Simulation summary

wurtzite AlN (P63mc), boron–zirconium defect pair (BAl–ZrAl), charge -1, spin 1, about Cs symmetry, nucleus: Al with 4 N at 1.90 to 1.91 Å, 2.97 Å from the atom with the most spin, mean of 2 alike; r²SCAN on HSE06 geometries (remark: sensitive to the k-mesh; the isotropic part lacks core polarization); isotropic ²⁷Al hyperfine coupling a: 11.2 MHz; axial ²⁷Al hyperfine coupling b (A∥ = a + 2b): 3.84 MHz
α-Al₂O₃ (R-3c, No. 167), substitutional Bi impurity at the Al site, charge -1, spin 1/2, about C3 symmetry, nucleus: Al with 6 O at 1.91 to 1.93 Å, 3.12 Å from the atom with the most spin; DD-PBE0 on HSE06 geometries (remark: the isotropic part lacks core polarization); isotropic ²⁷Al hyperfine coupling a: -5.29 MHz; axial ²⁷Al hyperfine coupling b (A∥ = a + 2b): 0.48 MHz